{"formula": "the reaction CHC(O)O* → CO2* + CH* on Rh(111)", "xc": "rev-vdW-DF2", "remark": "not checked against measurements", "reaction energy with each species adsorbed separately [eV]": -0.69}